DFT-HSE06 predicts that SnGe2C in Pmm2 has a cell volume per atom of 19.0 Å³/atom.
DFT-HSE06 predicts that CsAgZnTe₂ in I4̄m2, tetragonal has a calculated bandgap of 1.54 eV.
DFT-HSE06 predicts that In₂SiS in R3̄m, rhombohedral has a lowest zone-center optical phonon frequency (negative if imaginary) of 63.27 cm⁻¹.
MS-PBEl gives Mo₂RhIr in Pmmm, orthorhombic a mean carrier speed at the Fermi energy of 6.225 10⁵ m/s.
vdW-DF3-opt2 gives PbGe2Si5 in Cm an electronic DOS in a window of about ±0.2 eV centered on the Fermi energy of 0.033 states/eV per atom.
DFT-PBEsol gives ZrCuIn in P6₃/mmc, hexagonal (cell parameters taken from ZrAuIn) a ρ × λ parallel to the c axis of 33.62 10⁻¹⁶ Ω m².
DFT-HSE06 gives Be₂Hg₄TeSe₅ in Cm, monoclinic (-3% isotropic strain within the (001) plane) a lattice parameter a of 7.011 Å, a b-axis lattice constant of 11.99 Å, a length of lattice vector c of 6.968 Å, a ρ_calc of 7.615 g/cc, a mean nearest-neighbor separation of 2.356 Å and a minimum distance from Te to its nearest neighbors of 2.408 Å.
r²SCAN+D3(BJ) predicts that GaOCl in Pmmn, orthorhombic has a cell volume per atom of 15.9 Å³/atom.
DFT-HSE06 gives RhPt₂Zn in P4/mmm, tetragonal an electronic DOS in a window of about ±0.2 eV centered on the Fermi energy of 0.594 states/eV per atom, a mean carrier speed at the Fermi energy of 5.256 10⁵ m/s, a Hill-averaged shear modulus GH of 84.19 GPa, an aggregate Young's modulus Y (VRH) of 225.4 GPa, an elastic stiffness coefficient c11 of 301.8 GPa and an elastic stiffness coefficient c12 of 218.7 GPa.
DFT-HSE06 gives InGaTeS5 in P1 a cell volume per atom of 29.0 Å³/atom.
PBEsol+D3(BJ) predicts that MgZnO₂ in P4/mmm, tetragonal (ε_[110] = +1%, uniaxial) has a cell volume per atom of 9.4 Å³/atom.
BEEF-vdW predicts that SeAs2O6F2 in P-3 has a cell volume per atom of 15.2 Å³/atom.
PET-MAD-S 1.6 (machine-learned potential) gives Ta2Mo2C3 in R3m an E_form of -0.37 eV atom⁻¹.
PET-OMat-S (machine-learned potential) gives HfPdGeSi in Pmn2₁, orthorhombic (remark: without LO-TO splitting) a highest Γ-point phonon frequency of 343 cm⁻¹.
r²SCAN+D3(BJ) gives In₄TeSe₂S in Cm, monoclinic (-4.5% isotropic strain within the (100) plane) (remark: without LO-TO splitting) a highest Γ-point phonon frequency of 295 cm⁻¹.
DFT-r2SCAN predicts that Be₃CdZn₂Se₆ in P3m1, trigonal has a ρ_calc of 4.941 g/cc, a mean nearest-neighbor separation of 2.322 Å, a lattice parameter a of 3.857 Å, a length of lattice vector c of 19.41 Å and a mean distance between the selenium site and the 4 closest atoms of 2.390 Å.
DFT-HSE06 gives MgCd₃STe₃ in P3m1, trigonal a calculated lowest direct band-gap energy E_dir of 1.630 eV and a direction-averaged hole mass mh (harmonic mean) of 0.314 m₀.
PET-MAD-S 1.6 (machine-learned potential) predicts that Ca2PdCuAl4 in Amm2 has an E_form of -0.53 eV atom⁻¹.
vdW-DF3-opt1 predicts that Mg5HgS2Se2Te2 in P1 has an electron band mass of 0.19 m₀.
PET-OMAD-S (machine-learned potential) gives Cd₅S₂Se₃ in R3m, rhombohedral an E_form of -0.59 eV atom⁻¹.
PET-OMAD-S (machine-learned potential) gives HfPdAgAl in F-43m a Hill-averaged shear modulus GH of 27.98 GPa, an aggregate Young's modulus Y (VRH) of 78.73 GPa, an elastic stiffness coefficient c11 of 158.4 GPa, an elastic stiffness coefficient c12 of 132.5 GPa, an elastic stiffness coefficient c44 of 46.46 GPa and a Poisson's ratio νH in the Hill approximation of 0.407.
DFT-HSE06 gives Mg₃Cd in Fm3̄m, cubic a lowest zone-center optical phonon frequency (negative if imaginary) of 111.2 cm⁻¹.
PET-MAD-S 1.6 (machine-learned potential) predicts that Ca₂Pt₂Ga in Immm, orthorhombic has a lowest zone-center optical phonon frequency (negative if imaginary) of 89.73 cm⁻¹.
optPBE-vdW predicts that CoPd₂In₂ in P3m1, trigonal has a net magnetization of 0.25 μB per atom.